Calculated properties

1. MgY2Ni4Si3 (magnesium yttrium nickel silicide) in P-4m2: DFT-PBEsol N(E) within ~0.2 eV of EF 0.611 states/eV per atom
2. Pb2RuTaO6 in P4/mmm, at 5 GPa: DFT-PBEsol atomic volume 12.4 Å³ per atom
3. CdNa2GeS4 in I-42m: AM05 hole effective mass mh* harmonically averaged over directions 1.443 mₑ
4. CoPSe in P21/c, +2.4% biaxial strain in the (100) plane, other dimensions held: hybrid DFT (HSE06) mean in-plane stress (negative in compression) 7.978 GPa
5. intermetallic TiVAl in I4mm: DFT-PBEsol total magnetic moment per atom 0.19 μ_B/atom
6. CuKRb2Cs2Sb2 in R-3m, -2% biaxial strain in the (10-10) plane: DFT (r2SCAN) hole effective mass mh* harmonically averaged over directions 1.518 mₑ, strain energy Es 3.142 meV/atom, mean in-plane stress (negative in compression) -0.577 GPa
7. InGa5AsBi5 in P3m1: PET-MAD-S 1.6 (machine-learned potential) formation energy from the elements -0.09 eV/atom
8. Ba2BiNbO6 in R3: hybrid DFT (HSE06) (remark: doubtful: it includes the strain energy of another functional's geometry) formation energy from the elements -2.48 eV/atom
9. ordered Sn0.375Ge0.625Se in Cm: DFT-PBEsol Se-site bond length averaged over the 6 nearest neighbours 2.865 Å
10. FeGe2SeTe2 in Immm: DFT (r2SCAN) (remark: not the ground state) calculated Eg 0.00 eV
11. intermetallic V2PtAuNi8 in P-4m2: WC N(E) within ~0.4 eV of EF 1.042 states/eV per atom
12. SOI2 in P21/m: r2SCAN+D3(BJ) (remark: doubtful) hole effective mass mh* harmonically averaged over directions 1.346 mₑ